Meep, on r2SCAN run on rock-salt scandium monosulfide finished: extinction ratio of the wire grid at 365 nm = 1.8 dB, wire-grid polarizer transmittance at 365 nm = 86 %
HSE06 run on triclinic AgZn3GaS5 in No. 1 finished: theoretical min. direct gap = 2.80 eV, density ρ = 4.28 g/cm³, energy relative to competing phases = 12 meV atom⁻¹
r2SCAN run on KAg3Al2 in Cmcm finished: K0 = 49 GPa
HSE06 run on monoclinic Cs2Mo3O10 in No. 15 finished: theoretical min. direct gap = 5.01 eV, theoretical band gap including spin-orbit coupling = 4.93 eV
r2SCAN+rVV10 run on monoclinic InAs2Se6 (021) surface in No. 15 finished: γ_surf = 0.19 J m-2
rev-vdW-DF2 run on monoclinic Cu2Te3 in No. 12 finished: enthalpy of formation = 0.00 eV/atom
r2SCAN run on perovskite Ti3AlN finished: average volume per atom = 13.9 Å^3/atom
r2SCAN run on orthorhombic Y3AlO6 in No. 36 finished: enthalpy of formation = -3.75 eV/atom
HSE06 run on orthorhombic Cd2BeTe3 in No. 36 finished: theoretical band gap = 2.26 eV
r2SCAN run on tetragonal Zr4MoN4 (001) surface in No. 87 finished: γ_surf = 1.74 J m-2
PBEsol run on orthorhombic Rh13Pt3 in No. 38 finished: enthalpy of formation = -0.01 eV/atom
ensemble Monte Carlo (on r2SCAN's valleys corrected by HSE06) run on orthorhombic BaYCuSe3 in No. 63 finished: average electron velocity over the first 50 nm at 20 kV/cm = 0.16 10⁷ cm/s, v_drift (electrons, F = 20 kV/cm) = 0.172 10⁷ cm/s
HSE06 run on chalcopyrite silver gallium telluride finished: theoretical min. direct gap = 1.23 eV; vs measured: band gap = 1.32 eV (chalcopyrite, 298 K, direct)
r2SCAN run on Ge3Te4 in C2/m finished: density ρ = 5.36 g/cm³, energy relative to competing phases = 39 meV atom⁻¹, atomization energy per atom = 2.98 eV/atom, DOS at EF = 0.17 per eV per atom
r2SCAN run on tetragonal Mn3FeAl4 in No. 123 finished: elastic shear modulus = 68 GPa, Young's modulus of elasticity = 168 GPa
ensemble Monte Carlo (on r2SCAN's valleys corrected by HSE06) run on Sr2GeSe4 in Ama2 finished: drop in electron drift velocity from its peak to its value at twice the peak field = 26 %, maximum electron drift velocity = 0.71 10⁷ cm/s, field E at which electron vd reaches 90% of v_max = 110 kV/cm, longitudinal electron mobility (∥ E, Monte Carlo) = 72 cm² V⁻¹ s⁻¹, threshold field Eth for peak electron velocity = 160 kV/cm, mean electron energy ⟨E⟩ (F = 20 kV/cm) = 0.044 eV
r2SCAN+U run on perovskite MnVO3 finished: largest local moment = 4.14 μB, Js = 0.00 T, energetic preference for ferromagnetism over the lowest-lying alternative ordering = -10 meV per magnetic atom
phonons at Γ and the response to a field (r2SCAN+rVV10) run on hexagonal Lu3CuGeSe7 in No. 173 finished: total (electronic + ionic) dielectric constant passed to AMSET = 16.4, effective POP energy = 21 meV
optB86b-vdW run on trigonal HgSbP in No. 156 finished: net spin moment = 0.00 μ_B/atom
r2SCAN run on monoclinic Bi4Fe3ScO12 in No. 5 finished: largest local moment = 3.86 μB, Js = 0.00 T, energetic preference for ferromagnetism over the lowest-lying alternative ordering = -177 meV per magnetic atom
r2SCAN run on monoclinic Pb3(BO3)2 in No. 12 finished: average volume per atom = 15.3 Å^3/atom
isotropic Eliashberg theory in r2SCAN run on Sc5CO5 in C2/m finished: r2SCAN superconducting transition temperature from isotropic Eliashberg theory including any spin-orbit correction = 0.0 K
r2SCAN run on Ta4Nb2C5 in C2/m, (10-1) surface finished: γ_surf = 1.97 J m-2
HSE06 run on monoclinic Hg4GeS6 in No. 9 finished: theoretical band gap = 1.15 eV
r2SCAN with the gap of HSE06, with independent particles run on tetragonal AgInGeSe4 in No. 82 finished: maximum principal long-wavelength index of refraction = 2.73, single-oscillator energy E0 = 4.5 eV
r2SCAN run on ScGe2 in Cmmm finished: density ρ = 5.54 g/cm³, energy relative to competing phases = 151 meV atom⁻¹, atomization energy per atom = 4.37 eV/atom, DOS at EF = 0.37 per eV per atom
r2SCAN run on Sc6FeSb2 in P-62m finished: net spin moment = 0.09 μ_B/atom
Boltzmann equation in r2SCAN run on orthorhombic AgCd2GaS4 in No. 31 finished: average κL at 300 K (BTE, r2SCAN) = 1.98 W/mK, lowest principal lattice thermal conductivity at 300 K from the phonon Boltzmann equation with r2SCAN force constants = 1.85 W/mK, lattice thermal conductivity anisotropy ratio κ_max/κ_min at 300 K (BTE, r2SCAN) = 1.11, mean relative spectral width of the phonon modes at 300 K from Boltzmann transport theory at the r²SCAN level = 2.20 %, off-diagonal share of the lattice thermal conductivity at 300 K from r2SCAN Boltzmann transport = 5.19 %
r2SCAN+rVV10 run on hexagonal HfBeSi in No. 194 finished: spin polarization of the current (negative for minority spin) = 0.00 %, √⟨v_F²⟩ = 6.14 10⁵ m/s, lowest intraband plasma frequency over all polarization directions = 2.82 eV, product of bulk resistivity and electron mean free path = 40.5 10⁻¹⁶ Ω m², resistivity–mean free path product along the most favorable axis = 39.5 10⁻¹⁶ Ω m², ρλ figure of merit along the least favorable axis = 41.0 10⁻¹⁶ Ω m²
r2SCAN+rVV10 run on cubic Sb3TeSe3 in No. 217 finished: elastic shear modulus = 11 GPa, Young's modulus of elasticity = 30 GPa
HSE06 run on cubic potassium thioarsenite in No. 198 finished: net spin moment = 0.00 μ_B/atom
r2SCAN+rVV10 run on rhombohedral LiMn3Br8 in No. 166 (remark: without scattering by electrons or spins; metallic, and in good metals electrons carry most of the heat; the lattice part leaves out scattering by electrons, so may be too high) finished: lattice contribution to the thermal conductivity along a at 300 K (Boltzmann transport, r2SCAN functional) = 1.61 W/mK, lattice thermal conductivity along the b axis at 300 K (BTE, r2SCAN) = 1.61 W/mK, c-axis lattice thermal conductivity at 300 K from the Boltzmann transport equation with r2SCAN = 0.48 W/mK, isotopically pure average lattice thermal conductivity at 300 K (r2SCAN, BTE) = 1.24 W/mK, largest principal value of the r2SCAN BTE lattice thermal conductivity tensor at 300 K = 1.61 W/mK